Within r2SCAN on r2SCAN+rVV10 geometries, the reaction Si-O + CH3OH → Si-OCH3 + H-O of one molecule with one Si-O bond in Si₂₇C₁₈O₄₅H₅₄ model of porous organosilicate glass (SiCOH) with two methyls for every three silicon atoms (minimum over the sampled bonds of this type) (remark: barely checked against measurements; the glass is a bond-switching model; probably about 0.2 eV too low, to judge by coupled cluster on molecules) is found to have a barrier height ΔE‡ relative to the infinitely separated molecule and glass of 1.02 eV.
The reaction Zr* + 4 F* + CH3OH(g) → Zr vacancy + ZrF3(OCH3)(g) + HF(g) at a top Zr atom (originally bonded to 6 F; already out on the surface, 6.4 Å from its lattice site) on fluorinated monoclinic ZrO2(-111), with 18.0 F per nm² (in a rebuilt form of the surface, 1.33 nm² cell) was studied in HSE06-D3(BJ)//r2SCAN+rVV10 (remark: r2SCAN+rVV10 missed its lab check on which materials etch; the surface has many rebuilt forms, and lower ones may exist; the surface is metastable, as it has a lower form), where its overall ΔE per removed atom equals 2.78 eV.
Within LDA on r2SCAN+rVV10 geometries, ferroelectric orthorhombic (Pca2_1) Hf₀.₅Zr₀.₅O₂(001) sandwiched between RuAl(110) electrodes under short-circuit conditions (8 cation planes thick, ordered alloy, CsCl-type RuAl strained to fit the film, abrupt single-domain model, polarization counted from cubic fluorite, with 1/2 O removed and 1/2 F added for each outermost cation at its top interface) (remark: not checked against measurements) is found to have a change in mean electron barrier of both interfaces on polarization reversal (Pup − P_down) of 0.33 eV and an excess energy of the P↑ state over the P↓ state of -0.22 J/m2.
Within transition-state theory with Eckart tunneling on PBE0-D3(BJ)//ωB97X-D3(BJ), Zr(N(CH₃)₂)4 + H → Zr(CH₃NCH₂)(N(CH₃)₂)3 + H₂ (gas-phase abstraction) (remark: not checked against measurements) is found to have a log10(k∞/cm³ molecule⁻¹ s⁻¹) at 100 °C of -10.1, a log10(k∞/cm³ molecule⁻¹ s⁻¹) at 200 °C of -10.1, a log10(k∞/cm³ molecule⁻¹ s⁻¹) at 300 °C of -10.0 and a log10(k∞/cm³ molecule⁻¹ s⁻¹) at 400 °C of -10.0.
Within LDA, Sr-doped polar orthorhombic (Pca2_1) Hf₀.₅Zr₀.₅O₂ with Sr on 3.12% of cation sites, compensating vacancies on 1.56% and uncompensated vacancies on 3.12% of the O sites (no applied stress, random alloy modelled by one Zr₁₆Hf₁₅SrO₆₁ SQS, single-domain, axis convention: 1 the longest axis, 3 parallel to P on the fluorite-referenced branch) (remark: not checked against measurements) is found to have a piezoelectric tensor component d33 of -3.5 pm/V, a piezoelectric tensor component d31 of 0.2 pm/V, a piezoelectric tensor component d32 of -2.3 pm/V, a piezoelectric tensor component d15 of 0.5 pm/V, a piezoelectric tensor component d24 of 9.6 pm/V and a film piezoelectric modulus d33,f under substrate clamping, along c of -4.25 pm/V.
A Ga atom (bonded to 4 O at 1.84 to 1.92 Å) in amorphous GaZnO_x (Ga/Zn = 1/2) (undefected host, quenched structure no. 3) was studied in r2SCAN with semicore states (remark: such values missed their lab check; a learned potential made the glass), where its ⁷¹Ga C_Q equals 14.4 MHz.
Within r2SCAN on HSE06 geometries, Al on Sn's site next to N on O's site in rutile SnO2 (P42/mnm) (charge -1, spin 1/2, about C2v symmetry, nucleus: Al with 5 O at 1.92 to 1.97 Å and 1 N at 2.03 Å, part of the defect, 2.03 Å from the atom with the most spin) is found to have an e²qQ/h of ²⁷Al of 3.85 MHz and a Voronoi spin population of the atom of -0.007 electrons.
Within PBEsol, the band of the B-O stretch of O bonded to B and Si (mixed with the B-O stretch of O bonded to B and Hf; one mode per cell) at the reacting site after the step B-O-H* + HfCl4 → B-O-HfCl3* + HCl (earlier: BCl3 binds at O-H and loses Cl as HCl, then H2O replaces the grafted group's Cl with OH, releasing HCl (twice)) on α-cristobalite SiO2(101) with 4.9 single silanols per nm² (1.6 nm² cell) (remark: the product may have lower forms) is found to have an average length of the stretching bonds of 1.351 Å.
Within r2SCAN with HSE06 band edges, a Si interstitial defect in inverse spinel zinc orthostannate (No. 91) (remark: a lower state may be missing; the guest may have taken a host atom's site; a further charge may be stable) is found to have a most positive stable charge of 4 e.
Within r2SCAN on HSE06 geometries, a Co dopant on a Hf site in zircon-type hafnium orthosilicate (charge -1, spin 2, about C2v symmetry, nucleus: Co with 6 O at 2.03 to 2.12 Å, part of the defect and with the most spin) (remark: transition-metal guests' couplings missed their lab check; the orbital term is left out, and may be large; in a test radical the isotropic part was over 25% off the all-electron value) is found to have a ⁵⁹Co isotropic hyperfine parameter a of -143 MHz and a ⁵⁹Co anisotropic HFCC T (A∥ = a_iso + 2T) of 41.7 MHz.
Within r2SCAN on r2SCAN+rVV10 geometries, a C atom (in C3H6O; bonded to 3 H and C; one of 2 alike) of reacted acetone (turned into C3H7O2 (with OH from the slab, on Ti)) on surface-hydroxylated anatase TiO₂(001) (4.7 OH_t/nm²) (θ = 0.78 nm⁻²) (remark: the real surface's full reconstruction is left out; other products may be lower) is found to have a Q_Bader of C (ground state) of 0.00 e, a Bader charge on C in the core-hole state, including the charge of the hole of -1.11 e, a core-hole-induced increase in the adsorbate's Bader electron count (overestimates CT) of 0.21 and a CLS_max − CLS_min for C 1s over like atoms (initial state) of 0.09 eV.
Within r2SCAN with HSE06 band edges, a Na dopant on a Ga site in Ga₃AlP₄ (No. 215) (atomically ordered alloy) (remark: not converged with the cell's size; may be too deep; a charge may not be stable) is found to have a (0/+1) charge transition level above the VBM of 0.07 eV and a (0/+1) charge transition level below the CBM of 2.21 eV.
An ordered monolayer of the phosphonic acid C6H6F9O3P (R-PO(OH)2 → RPO3H* + H*, R = 1H,1H,2H,2H-perfluorohexyl, H* on a surface anion) on clean monoclinic ZrO₂(1̄11) (3.38 molecules per square nanometre, with 3 in the computational cell) was studied in rev-vdW-DF2 (remark: this kind of calculation missed its lab check), where its molecular layer thickness, taken as the vertical distance from the uncoated surface's top atom to the layer's top atom, H not counted equals 9.3 Å.
Within r2SCAN+rVV10, the reaction Fe* + 3 F* + CH4(g) → Fe vacancy + FeF2(CH3)(g) + HF(g) at a top Fe atom (originally bonded to 5 F) on FeF₃(011̄2), fivefold site (in-plane supercell area: 1.33 nm2) (remark: this method missed its lab check on which materials etch) is found to have an overall ΔE per removed atom of 6.00 eV.
The band of the wag of CH2 bonded to two C (mixed with the bend of CH bonded to two C and Ru; the higher in wavenumber of 2 such; one mode per cell) at the reacting site after the step Ru(chd)(CO)3 → Ru(chd)(CO)2* + CO (chd = 1,3-cyclohexadiene) on NH₂/NH-terminated β-Si₃N₄(0001) (6.0 NH₂ nm⁻², 6.0 NH nm⁻²) (slab model with a cell area of 1.5 nm²) was studied in r2SCAN+rVV10 (remark: not checked against measurements; the product may have lower forms), where its infrared intensity per cell for polarization perpendicular to the surface equals 0.0 km/mol.
A Zn interstitial defect in alpha-quartz germanium oxide (No. 152) (most stable configuration on the diffusion path) was studied in HSE06 (remark: a rival form or path lies close; not checked against measurements), where its relaxation volume of the defect with charge +2, electron chemical potential at the VBM equals 6.4 Å^3 and its trace of the relaxation volume tensor for q = +2, EF at the CBM equals 24.3 Å^3.